## Rb4CdZnSn2 (space group C2/m), Cu substituting for Zn, 1 in 4
LDA results
remark: doubtful: the moment doesn't fit the electron count, so bands are partly filled on this k-mesh
net spin moment of the cell: 0.750 μB
largest spin moment on one atom: 0.253 μB

## Bi2MgSr2 (space group Cmc21, No. 36), (110) facet, 4.7 Å thick layer
HISS results
computed band gap: 1.53 eV

## InCo4Se8 (space group F-43m, No. 216), neutral In on the Co site, periodic cell with 26 atoms
PBEsol results
density of states within about 0.4 eV of the Fermi level: 0.616 states/eV per atom

## Al4RhIr3 (space group I4/mmm, No. 139), (100) facet, 8.4 Å thick layer
HSE12 results
work function: 5.17 eV